1. WMoO6 [P4mm], at 1.5 GPa: DFT-LDA lowest optical phonon frequency at Γ (imaginary shown as negative) -791.0 cm^-1
2. MgCdZn2O4 [Amm2], +1.5% uniaxial strain along [010], other dimensions held: PBE+D4 hole effective mass (harmonic mean over directions) 0.493 m₀, strain energy per atom 1.327 meV per atom, longitudinal stress in uniaxial tension (+) or compression (−) 2.044 GPa